Computed values

When V_Hf at the I2 basal-plane stacking fault on (0001) in Hf (P6_3/mmc, #194) is calculated with r²SCAN (remark: not checked against measurements; the reference site may not be converged), the segregation energy at the site closest to the fault plane (negative = bound) is -0.004 eV and the minimum segregation energy among sites near the fault, negative if attractive is -0.029 eV.

We ran rev-vdW-DF2//r2SCAN+rVV10 on the reaction AsH3 → AsH2* + H* on unpassivated, adsorbate-free p(2x2) Si0.5Ge0.5(100) with buckled surface dimers (simulation cell cross-section 1.22 nm²) (remark: not checked against measurements; one random arrangement of the alloy) and found that its reaction energy from the separated reactants to the adsorbed products is -1.47 eV.